Computed values

formula & symmetry & method & electron density of states mass [m_e] & effective density of conduction states at 300 K [per cm³] & distance to the next conduction band of its spin [eV] & hole mass [m_e] & hole density of states mass [m_e] & effective density of valence states at 300 K [per cm³] \\
\hline
Sr5Co2F16 & Ccce & r2SCAN+U & 20 & 2.2e+21 & 0.00 & 36 & 17 & 1.8e+21 \\